Calculated properties

## aluminum at a Σ = 19 (331)[1-10] symmetrical tilt boundary in an fcc copper bicrystal, most stable site, one solute atom per 1.11 nm²
DFT-r2SCAN results
r_min(Al–Cu) measured from the solute: 2.54 angstrom
net Bader charge of the Al solute: 1.58 e
volume of the Voronoi polyhedron around the Al solute: 12.4 Å³